Computed values

| formula | system | functional | remark | result |
|---|---|---|---|---|
| Ru(0001), with a quarter layer of O in hcp hollows (2×2) | reaction [C4H9S]* + HfCl4 → Cl* + [C4H9S]HfCl3 at a full inhibitor layer of butanethiol (bound by BuSH → C4H9S* + ½ H2; 5.7 per nm²), 1.76 nm² cell | r2SCAN+rVV10 | not checked against measurements; from a constrained structure, not a true saddle; the top may be a constrained point on the way into the layer | ΔE_TS (vs. separated reactants) 1.82 eV |
| silicon (100)-(2×1) surface in which every dimer carries one OH group and one hydrogen atom (OH always on the same side of the row) | reaction O-[C3H9Si]* + Hf(NMe2)4 → O-Hf(NMe2)3* + [C3H9Si]NMe2 (Hf(NMe2)4 = tetrakis(dimethylamido)hafnium) at a full inhibitor layer of (dimethylamino)trimethylsilane (bound by SiMe3(NMe2) + H* → SiC3H9* + C2H7N; 3.4 per nm²), 1.18 nm² cell | ωB97M-V//r2SCAN+rVV10 | not checked against measurements; from a constrained structure, not a true saddle | ΔE_TS (vs. separated reactants) 3.29 eV; activation barrier from the adsorbed state 3.95 eV |
| bare amorphous HfO2 | reaction Ru(tmm)(CO)3 → Ru(tmm)(CO)2* + CO (Ru(tmm)(CO)3 = tricarbonyl(trimethylenemethane)ruthenium) at a full inhibitor layer of aniline (bound by aniline → C6H6N* + H*; 1.7 per nm²), 1.19 nm² cell | HSE06-D3(BJ)//r2SCAN+rVV10 | not checked against measurements; an unconfirmed saddle; one patch of a glass that a learned potential made | ΔE_TS (vs. separated reactants) 1.13 eV; activation barrier from the adsorbed state 2.03 eV; E_TS(inhibited) − E_TS(uninhibited), each at its best site 0.90 eV |
| clean Cu(111) surface | reaction Ru(PhEt)(Et-chd) → Ru(Et-chd)* + PhEt* (Ru(PhEt)(Et-chd) = (1-ethyl-1,4-cyclohexadiene)(ethylbenzene)ruthenium) at a full inhibitor layer of 3-hexyne (bound by hexyne → C6H9* + ½ H2; 2.7 per nm²), less one molecule per cell,, 1.48 nm² cell | rev-vdW-DF2//r2SCAN+rVV10 | not checked against measurements; from a constrained structure, not a true saddle; the inhibitors move aside, over an unknown barrier | ΔE_TS (vs. separated reactants) 0.25 eV; activation barrier from the adsorbed state 1.16 eV; E_TS(inhibited) − E_TS(uninhibited), each at its best site 0.27 eV |
| pristine (100) surface of TiN | reaction RuO4 → RuO3* + O* at a full inhibitor layer of 2,2,6,6-tetramethyl-3,5-heptanedione (enol) (bound by Hthd → C11H19O2* + ½ H2; 1.7 per nm²), less one molecule per cell,, 1.78 nm² cell | optB88-vdW//r2SCAN+rVV10 | not checked against measurements; from a constrained structure, not a true saddle; its electronic state is in doubt; other bonds change too | ΔE_TS (vs. separated reactants) -6.64 eV; E_TS(inhibited) − E_TS(uninhibited), each at its best site -0.58 eV |
| wurtzite CoO(0001) with 5.7 bridging OH per nm² (a model of cobalt's native oxide) | reaction O-[C6H11]* + HfCl4 → O-HfCl3* + [C6H11]Cl* at a full inhibitor layer of 3-hexyne (bound by hexyne + H* → C6H11*; 2.8 per nm²), less one molecule per cell,, 1.40 nm² cell | HSE06-D3(BJ)//r2SCAN+rVV10 | not checked against measurements; an unconfirmed saddle | ΔE_TS (vs. separated reactants) 0.08 eV; activation barrier from the adsorbed state 3.44 eV |
| OH-terminated amorphous SiO₂ (4.1 OH nm⁻²) | reaction AlHMe2 → AlC2H6* + H* (AlHMe2 = hydridodimethylaluminium) at a full inhibitor layer of (dimethylamino)trimethylsilane (bound by SiMe3(NMe2) + H* → SiC3H9* + C2H7N; 2.8 per nm²), less one molecule per cell,, 1.45 nm² cell | optB88-vdW//r2SCAN+rVV10 | not checked against measurements; one patch of a glass that a learned potential made; the slab has a lower form | ΔE_TS (vs. separated reactants) -0.37 eV; activation barrier from the adsorbed state 0.64 eV; E_TS(inhibited) − E_TS(uninhibited), each at its best site -0.18 eV; energy change of reaction from isolated reactants to adsorbed products -1.44 eV |
| clean W(110) surface | reaction Mo(MeCp)(CO)2(NO) → Mo(MeCp)(CO)2(NO)* (between the inhibitors; Mo(MeCp)(CO)2(NO) = dicarbonyl(methylcyclopentadienyl)(nitrosyl)molybdenum) at a full inhibitor layer of butanethiol (bound by BuSH → C4H9S* + ½ H2; 6.1 per nm²), less one molecule per cell,, 1.48 nm² cell | r2SCAN+rVV10 | not checked against measurements; the reference layer relaxed to a lower form; the top may be a constrained point on the way into the layer | ΔE_TS (vs. separated reactants) 0.61 eV; activation barrier from the adsorbed state 1.26 eV |
| clean Mo(110) surface | reaction MoF6 → MoF4* + F* + F* at a full inhibitor layer of butylphosphonic acid (bound by BuPO3H2 → PC4H10O3* + ½ H2; 5.9 per nm²), less one molecule per cell,, 1.54 nm² cell | optB88-vdW//r2SCAN+rVV10 | not checked against measurements; its electronic state is in doubt; other bonds change too; the reference layer relaxed to a lower form; the top may be a constrained point on the way into the layer | ΔE_TS (vs. separated reactants) 1.28 eV |
| amorphous Si3N4 with 4.3 NH2 and 4.3 NH per nm² | reaction [C6H5O]* + Ru(EtCp)2 → EtCp* + [C6H5O]Ru(EtCp) (Ru(EtCp)2 = bis(ethylcyclopentadienyl)ruthenium) at a full inhibitor layer of phenol (bound by phenol → C6H5O* + H*; 1.7 per nm²), 1.16 nm² cell | HSE06-D3(BJ)//r2SCAN+rVV10 | not checked against measurements; from a constrained structure, not a true saddle; its edge-sharing tetrahedra may be unusually reactive; one patch of a glass that a learned potential made; the slab has a lower form | ΔE_TS (vs. separated reactants) 4.77 eV; activation barrier from the adsorbed state 5.97 eV |
| OH-terminated amorphous InGaZnO₄ (6.9 OH nm⁻²) | reaction Ru(PhEt)(Et-chd) → Ru(PhEt)* + Et-chd (Ru(PhEt)(Et-chd) = (1-ethyl-1,4-cyclohexadiene)(ethylbenzene)ruthenium), 1.16 nm² cell | optB88-vdW//r2SCAN+rVV10 | r2SCAN+rVV10 missed its lab check on barriers; a lower path may exist; one patch of a glass that a learned potential made; the saddle may be that of another motion; the slab has a lower form | ΔE_TS (vs. separated reactants) 0.14 eV |
| clean Co(0001) surface | reaction C4H10O3P* + H2 → BuPO3H2 + H* at a full inhibitor layer of butylphosphonic acid (bound by BuPO3H2 → PC4H10O3* + ½ H2; 5.4 per nm²), 1.47 nm² cell | rev-vdW-DF2//r2SCAN+rVV10 | r2SCAN+rVV10 missed its lab check on layers' densities and losses | ΔE_TS (vs. separated reactants) 0.88 eV; largest step barrier relative to a minimum on the path 0.71 eV; energy change of reaction from isolated reactants to adsorbed products 0.28 eV; ΔE_rxn (separated reactants → separated products) 1.23 eV; by-product desorption energy 0.95 eV |